At the r2SCAN+D3(BJ) level, Re substituting for Cu (site 1 of 2) in Cu3PSe4 [Pmn21] (1 in 12) shows a theoretical occupied-unoccupied gap of 0.020 eV.

At the optB88-vdW level, a Cl-on-Se substitution (ClSe) (site 1 of 3) in ordered Cd₀.₆Hg₀.₄Se [#44] (doped with 10% chlorine) shows a theoretical occupied-unoccupied gap of 0.000 eV.

At the r2SCAN+D3(BJ)-ATM level, a neutral Ge vacancy (VGe) (site 1 of 7) in ordered Sn₀.₄₃₇₅Ge₀.₄₃₇₅Si₀.₁₂₅ [#156] (48 atoms/cell) shows a theoretical occupied-unoccupied gap of 0.000 eV.

According to DD-RSH-CAM, a S-on-Cl substitution (SCl) in LuH₂O₂Cl [#62] (1 out of 8) has a theoretical occupied-unoccupied gap of 3.503 eV, a total spin moment ms of the cell of 1 Bohr magnetons and a maximum site-projected spin moment of 0.691 Bohr magnetons.

According to HSE06 hybrid DFT, a neutral Si vacancy (VSi) in Ta₂RuSi₂ [#12] (30 atoms/cell) has a theoretical occupied-unoccupied gap of 0.000 eV.

According to HISS, Cd₂Hg₃Zn₂Te₇ [#8] has a theoretical occupied-unoccupied gap of 0.856 eV.

At the OFR2 level, a neutral Th vacancy (VTh) in ThZrTiO₆ [#8] (36 atoms/cell) shows a theoretical occupied-unoccupied gap of 0.647 eV.

At the DFT-LDA level, SnSi₂ [#6] shows a theoretical occupied-unoccupied gap of 0.152 eV.